Computed values

## tetragonal Y5PdCu4 (1 0 1) surface in P4/mmm, 10.1 Å film
HSE results
workfunction: 3.4 eV

## NiFe, (110) film, about 9 Å thick ({100} on the underlying cubic axes)
GGA-PBEsol results
workfunction: 4.7 eV

## hexagonal Pd3Au3Ag (10-10) surface in P6_3/m, 12.9 Å film
r²SCAN+SOC results
workfunction: 5.0 eV

## rhombohedral Co3Cu (11-20) surface in R-3m, 4.9 Å film
r²SCAN results
workfunction: 4.5 eV

## monoclinic MnAu2Ag6 (1 0 0) surface in C2/m, 11.7 Å film
HSE results
workfunction: 4.0 eV

## Mo3Zn2N in P4132, (001) surface, 10.1 Å film
LDA results
workfunction: 4.6 eV

## rhombohedral BaSrZnAl (11-20) surface in R3m, 4.5 Å film
GGA-PBEsol results
workfunction: 2.7 eV

## monoclinic Pt4CuSn (0 1 0) surface in C2/m, 9.4 Å film
GGA-PBEsol results
workfunction: 5.4 eV